Calculated properties

compound	symmetry	system	functional	remark	result
TiAlN2	I41/amd	diffusion of interstitial He, fastest direction: [001]	PBEsol + harmonic transition-state theory on rescaled r²SCAN geometries and vibrations	not checked against measurements; most of the impurity would be trapped at vacancies, so a measured diffusivity would be lower	log10 diffusivity (m²/s, T = 100 °C) -10.3; log10 diffusivity (m²/s, T = 400 °C) -8.6; log10 diffusivity (m²/s, T = 800 °C) -7.8; effective activation energy of diffusivity, −k_B d(ln D)/d(1/T), at 400 °C 0.28 eV; base-10 logarithm of the Arrhenius prefactor for diffusion in m²/s at 400 °C -6.5
α-AlF3(01-12) with one added AlF3 unit	-	ligand transfer F* + B(CH3)3 → CH3* + BF(CH3)2, which hands CH3 to the added Al atom (originally bonded to 5 F), 1.92 nm² cell	HSE06-D3(BJ)//r²SCAN+rVV10	not checked against measurements; the product has a lower form	reaction energy ΔE = E(separated products) − E(separated reactants) 0.50 eV; desorption energy of the product molecule 0.56 eV
gas-phase dissociative ionization e⁻ + YCp2(SH) → YCp(SH)⁺ + Cp + 2 e⁻	-	-	r²SCAN-D4//ωB97X-D3(BJ)	not checked against measurements	thermochemical threshold E_th(0 K) 9.91 eV
Ge(100)-(2×1), with one H on each dimer atom	-	recoil ejection of H from the surface, kick along the outward normal to the H atom, which has 1 H-Ge bond to the surface and is outermost, 1.28 nm² cell at 0 K	RPBE on r²SCAN geometries	the same calculation in r2SCAN missed its lab check on differences between elements' cohesive energies	rigid dissociation energy for loss of neutral H (no atoms relaxed) 2.95 eV
amorphous In-Zn oxide (In:Zn = 1:1)	-	H atom (neighbours In at 1.82 Å (which has 5 O), In at 2.08 Å (5 O), In at 2.25 Å (5 O); nearest O at 2.29 and 2.46 Å) at an O vacancy with one H 3.4 Å away (charge -1; as H on metal; the missing O was bonded to 3 In and 1 Zn; the metals nearest to the vacant site are Zn at 1.6 Å, In at 1.9 Å, In at 1.9 Å, In at 2.8 Å and In at 3.4 Å)	LAK on r²SCAN geometries	such values missed their lab check, which had only other elements; a learned potential made the glass; it may ionize in a larger cell; metals trap two of the electrons, and in HSE06 such forms are almost never as stable as charge +1	electric quadrupole coupling constant C_Q of the ²H nucleus 0.047 MHz; quadrupole asymmetry parameter η 0.70
bare monoclinic ZrO2(-111)	-	Si atom (bonded to 4 F, and to O of the surface) of intact adsorbed SiF4, coverage 0.75 per nm²	r²SCAN ΔSCF on r²SCAN+rVV10 geometries	its lab check passed, but had no case like this; at best metastable, as a reacted form is lower	binding energy E_b of the silicon 2p3/2 level with respect to the vacuum level of the surface without adsorbates (calibrated to one measured line) 108.69 eV
bare Si(100), with buckled dimers (p(2×2))	-	gain peak (mostly the antisymmetric deformation of CH3 bonded to N) in the infrared difference spectrum (after less before, reacting groups only, field normal to the surface, 20 cm-1 line width) of the step HfCp(NMe2)3 → Hf(C5H5)(NMe2)2* + NMe2*, 1.2 nm² cell	r²SCAN+rVV10	not checked against measurements; the product may have lower forms	increase in infrared intensity per cell (equivalent single line of the same height) 5.5 km/mol
bare β-Ga2O3 (010) surface	-	C atom (in C2H5; bonded to 3 H and C) of reacted GaEt3 (split into C4H10Ga (on O) and C2H5 (on Ga)), surface concentration Γ = 0.73 nm⁻²	r²SCAN+rVV10	the surface is metastable, as it has a lower form; other products may be lower	shortest C–H bond length 1.09 Å; longest C–H bond 1.11 Å; bond distance R(C–C) 1.53 Å; height z (z = 0 at the top heavy atom of the adsorbate-free surface) 2.0 Å
one H2 molecule on free-standing monolayer H-phase MoS2 with a seven-atom vacancy of one Mo and its six S neighbours	-	physically adsorbed	r²SCAN+rVV10	the molecule can also react with the sheet	centre-of-mass distance to the sheet's mid-plane 3.59 Å; lateral center-of-mass offset from the defect center 1.67 Å; tilt angle of the molecular axis from the sheet normal 81 degrees; sum of the net atomic Bader charges in the molecule -0.01 e; d_min(H_mol–S_sheet) 3.26 Å; d_min(H_mol–Mo_sheet) 3.85 Å
dissociation of adsorbed CH2C into adsorbed CHC and H on Rh(100)	-	-	harmonic transition-state theory on optB88-vdW//rev-vdW-DF2	the same calculation in rev-vdW-DF2 missed its lab check on barriers	200 °C forward rate constant, log10(k/s⁻¹) 8.3; 300 °C forward rate constant, log10(k/s⁻¹) 9.2; 400 °C forward rate constant, log10(k/s⁻¹) 9.8; log10 of the reverse rate coefficient in s⁻¹ per surface site at 300 °C, for unit coverages of the reacting species 6.9
amorphous In-Zn oxide (In:Zn = 5:1)	-	In atom (bonded to 4 O; to 5 O without the defect; 2.41 Å from the defect) at an O vacancy (charge +2; the missing O was bonded to 2 In and 2 Zn; nearest metals Zn at 2.3 Å, In at 2.4 Å, In at 2.4 Å, Zn at 2.7 Å and In at 3.8 Å)	r²SCAN	not checked against measurements; a learned potential made the glass; without the cell's charged background, about 0.2 eV higher per unit of positive charge; with the core hole its sign may differ	initial-state In 1s core-level shift (CLS) from the mean In binding energy in the defect-free film 0.39 eV; initial-state contribution to the In 1s binding energy shift, referenced to the same atom with no defect present 0.48 eV
TiN(111)/m-HfO2(001)/TiN(111) stack	-	O atom (bonded to 3 Hf at 2.05 to 2.11 Å; 2.5 Å from the defect's centre; 3.3 Å into the monoclinic HfO2(001) from the electrode's outer plane) at interstitial O (0.9 Å outside the electrode's outer plane) in a stack	r²SCAN	one small model of the interface	oxygen net charge from Bader partitioning of the ground-state density -1.33 e; screening charge (electrons gained) on the core-hole atom in bands within roughly 1 eV of E_F 0.00